Within DFT (PBEsol), monoclinic Co2CuRu in C2/m (+2.4% [010] uniaxial strain) (remark: not the ground state) is found to have an a-axis lattice constant of 8.321 Å, a b of 2.590 Å, a length of lattice vector c of 4.334 Å, a D_calc of 10.22 g/cc, a nearest-neighbor distance averaged over all atoms of 2.499 Å and a min. Ru–1NN distance of 2.501 Å.

cinnabar-type mercury(II) selenide (+2.25% equibiaxial strain in (0001)) was studied in PBE+D3(BJ), where its a-axis lattice constant equals 4.377 Å, its length of lattice vector c equals 9.598 Å and its D_calc equals 8.747 g/cc. In experiments on unstrained HgSe (cubic, F-43m), the density is 8.21 g/cm³ (298 K).

rock salt lead monoselenide in Fm-3m (at p = 1 GPa) was studied in DFT (PBEsol), where its a-axis lattice constant equals 6.066 Å, its D_calc equals 8.514 g/cc, its nearest-neighbor distance averaged over all atoms equals 3.033 Å, its min. Pb–1NN distance equals 3.033 Å, its distance from lead to the furthest atom in its first coordination sphere equals 3.033 Å and its ΔV/V equals -1.787 %. Measurements on PbSe (clausthalite, Fm-3m) at ambient pressure find a density of 8.1 g/cm³ (288 K). Measurements on PbSe (cubic, Fm-3m) at ambient pressure find a = 6.125 Å.

Within PBE+U, trigonal CuF6MgNi in P-31c is found to have an a-axis lattice constant of 5.121 Å and a length of lattice vector c of 9.007 Å.